Simulation summary

Sn2SSe (Pmn21), at 2 GPa by rVV10 -> distance from selenium to the furthest atom in its first coordination sphere 2.815 angstrom, volume change -5.522 %